DFT results

* cubic CH4 in I-43m, No. 217, at 1.5 GPa: HSE06+D3 (remark: doubtful: the pseudopotential, basis or grid may have caused an error) lowest optical-branch frequency at the BZ center (negative for an imaginary mode) 208.6 cm-1
* trigonal PtKRbC2 in P3m1, No. 156: r²SCAN volume 25 Å3/atom